Task: estimate the r²SCAN result for an O atom (bonded to 3 In and 1 Zn; 3.10 Å from the defect) at an O vacancy holding one H (charge -1; as H on metal; the missing O was bonded to 4 Zn; nearest metals Zn at 1.8 Å, Zn at 1.8 Å, Zn at 2.0 Å, Zn at 2.1 Å and Zn at 2.9 Å) in amorphous oxide of In and Zn in the atomic ratio 1:2 (remark: such values missed their lab check; a learned potential made the glass; it may ionize in a larger cell; metals trap two of the electrons, and in HSE06 such forms are almost never as stable as charge +1).
Answer: nuclear quadrupole coupling constant C_Q of ¹⁷O 1.65 MHz and quadrupole asymmetry parameter η 0.73

Q: What does HSE06 on r2SCAN geometries give for an O atom (bonded to 2 Ga and 1 Zn; 2.85 Å from the defect) at interstitial H (charge -1; as H on metal; nearest metals Ga at 1.5 Å, Zn at 2.3 Å, Ga at 3.1 Å, Ga at 3.2 Å and Ga at 3.2 Å) in amorphous multicomponent oxide with In, Ga and Zn cations in a mole ratio of 1:2:1 (remark: such values missed their lab check; a learned potential made the glass; usually not the lowest form at this charge)?
A: The nuclear quadrupole coupling constant C_Q of ¹⁷O is 5.34 MHz.

Task: estimate the r²SCAN result for an O atom (bonded to 2 In and 2 Zn; 2.52 Å from the defect) at an O vacancy with one H 3.4 Å away (charge -1; as H on metal; the missing O was bonded to 3 In and 1 Zn; the metals nearest to the vacant site are In at 1.7 Å, In at 2.0 Å, In at 2.4 Å, In at 2.5 Å and Zn at 3.7 Å) in amorphous oxide of In and Zn in the atomic ratio 5:1 (remark: such values missed their lab check; a learned potential made the glass; the structure isn't a minimum in HSE06; it may ionize in a larger cell; metals trap two of the electrons, and in HSE06 such forms are almost never as stable as charge +1).
Answer: nuclear quadrupole coupling constant C_Q of ¹⁷O -4.04 MHz and quadrupole asymmetry parameter η 0.63

Task: estimate the LAK on r2SCAN geometries result for an O atom (bonded to 4 In; 3.44 Å from the defect) at an O vacancy (charge +2; the missing O was bonded to 4 In; nearest metals In at 2.0 Å, In at 2.3 Å, In at 2.3 Å, In at 2.4 Å and Ga at 3.8 Å) in amorphous multicomponent oxide with In, Ga and Zn cations in a mole ratio of 2:3:1 (remark: such values missed their lab check; a learned potential made the glass; includes a lasting rearrangement of the glass).
Answer: nuclear quadrupole coupling constant C_Q of ¹⁷O 2.85 MHz

Q: What does r²SCAN give for an O atom (bonded to 4 Zn; 2.58 Å from the defect) at interstitial H (charge -1; as H on metal; nearest metals Zn at 1.8 Å, Zn at 1.8 Å, Zn at 2.6 Å, Zn at 2.8 Å and Zn at 2.8 Å) in amorphous oxide of Ga and Zn in the atomic ratio 1:5 (remark: such values missed their lab check; a learned potential made the glass; usually not the lowest form at this charge)?
A: The nuclear quadrupole coupling constant C_Q of ¹⁷O is -2.14 MHz and the quadrupole asymmetry parameter η is 0.43.

Q: What does r²SCAN give for an O atom (bonded to 3 Ga; 3.17 Å from the defect) at an O vacancy (charge 0; the missing O was bonded to 2 Ga and 1 Zn; nearest metals Ga at 1.5 Å, Ga at 1.7 Å, Zn at 2.6 Å, Zn at 3.2 Å and Ga at 3.6 Å) in amorphous Ga-Zn oxide (Ga:Zn = 2:1) (remark: such values missed their lab check; a learned potential made the glass; the sign means little, as η is near 1)?
A: The nuclear quadrupole coupling constant C_Q of ¹⁷O is 5.40 MHz and the quadrupole asymmetry parameter η is 0.98.

Q: What does r²SCAN give for an O atom (bonded to 3 Ga at 1.89 to 1.94 Å) in amorphous Ga-Zn oxide (Ga:Zn = 1:1) (defect-free, quenched sample 8) (remark: such values missed their lab check; a learned potential made the glass)?
A: The nuclear quadrupole coupling constant C_Q of ¹⁷O is 6.25 MHz and the quadrupole asymmetry parameter η is 0.60.

Task: estimate the r²SCAN result for an O atom (bonded to 4 In; 2.53 Å from the defect) at an O vacancy holding one H (charge -1; as H on metal; the missing O was bonded to 4 In; nearest metals In at 1.9 Å, In at 2.1 Å, In at 2.4 Å, In at 2.9 Å and Ga at 3.5 Å) in amorphous multicomponent oxide with In, Ga and Zn cations in a mole ratio of 3:2:1 (remark: such values missed their lab check; a learned potential made the glass; it may ionize in a larger cell; metals trap two of the electrons, and in HSE06 such forms are almost never as stable as charge +1).
Answer: nuclear quadrupole coupling constant C_Q of ¹⁷O 2.52 MHz and quadrupole asymmetry parameter η 0.78

Task: estimate the LAK on r2SCAN geometries result for an O atom (bonded to 1 Ga and 2 Zn; 3.48 Å from the defect) at an O vacancy (charge 0; the missing O was bonded to 2 Ga and 2 Zn; nearest metals Ga at 1.5 Å, Zn at 1.6 Å, Zn at 2.3 Å, Ga at 2.7 Å and Ga at 3.5 Å) in amorphous multicomponent oxide with In, Ga and Zn cations in a mole ratio of 1:3:6 (remark: such values missed their lab check; a learned potential made the glass; the sign means little, as η is near 1).
Answer: nuclear quadrupole coupling constant C_Q of ¹⁷O 4.19 MHz

Task: estimate the HSE06 on r2SCAN geometries result for an O atom (bonded to 3 Ga; 3.07 Å from the defect) at interstitial H (charge +1; as a hydroxyl; nearest metals Ga at 2.3 Å, In at 2.4 Å, Ga at 2.5 Å, In at 2.7 Å and Ga at 2.8 Å) in amorphous oxide of In and Ga in the atomic ratio 1:5 (remark: such values missed their lab check; a learned potential made the glass).
Answer: nuclear quadrupole coupling constant C_Q of ¹⁷O 5.97 MHz

Q: What does HSE06 on r2SCAN geometries give for an O atom (bonded to 4 Zn at 1.90 to 2.01 Å) in amorphous In-Zn oxide (In:Zn = 1:5) (defect-free, quenched sample 6) (remark: such values missed their lab check; a learned potential made the glass)?
A: The nuclear quadrupole coupling constant C_Q of ¹⁷O is 0.98 MHz.

Q: What does r²SCAN give for an O atom (bonded to 1 In, 1 Ga and 1 Zn; 2.83 Å from the defect) at interstitial H (charge -1; as a hydroxyl; nearest metals Ga at 2.3 Å, Zn at 2.4 Å, In at 3.0 Å, Ga at 3.1 Å and In at 3.1 Å) in amorphous In-Ga-Zn oxide (In:Ga:Zn = 1:1:2) (remark: such values missed their lab check; a learned potential made the glass; it may ionize in a larger cell; metals trap two of the electrons, and in HSE06 such forms are almost never as stable as charge +1)?
A: The nuclear quadrupole coupling constant C_Q of ¹⁷O is 5.25 MHz and the quadrupole asymmetry parameter η is 0.76.